Calculated properties

| compound | symmetry | case | functional | remark | result |
|---|---|---|---|---|---|
| ZnO(0001) (wurtzite, hydroxylated, bridging OH 5.6/nm²) | - | band of the Zn-O stretch of O bonded to Mo and Zn (2 modes per cell) at the reacting site after the step O-H* + MoO2Cl2 → O-MoO2Cl* + HCl, lateral cell size 1.1 nm² | r2SCAN+rVV10 | the slab has an unscreened polarization field; the product may have lower forms | ⟨d⟩ of the stretching bonds 1.979 Å; interatomic force constant along the bond axis, from the Cartesian Hessian 4.7 eV/Å² |
| transition state of the gas-phase ligand exchange PtH(CH3)2Cp + AlH3 → PtH2(CH3)Cp + AlH2(CH3) | - | 2-step reaction in the singlet state, step 2 | ωB97X-D3(BJ) | - | Al–C distance (bond formed in the reaction) 2.00 Å; Mayer bond order of the Al–C bond formed in the reaction 0.91 |
| clean C54 TiSi₂(001) surface | - | Zr atom (bonded to 4 N, and to Si of the surface) of intact adsorbed Zr(NMe2)4, at a coverage of 0.64/nm² | r2SCAN on r2SCAN+rVV10 geometries | the thin slab distorts; the surface is metastable, as it has a lower form; a bond of the surface opens | ground-state Bader charge of Zr 2.20 e; Bader atomic charge q(Zr) in the core-hole final state, hole charge counted 1.84 e; Bader electron gain ΔN of the adsorbate in response to core ionization (overestimates the transferred charge) 1.09 |
| OsAl | Pm-3m | Be on Al's site, rich limits set by the pure elements or spontaneous vacancies, ignoring other compounds | DFT (r2SCAN) | not checked against measurements | solution energy of Be under Os-rich conditions, relative to bulk Be 0.38 eV; solution energy of Be under Al-rich conditions, relative to bulk Be 1.27 eV |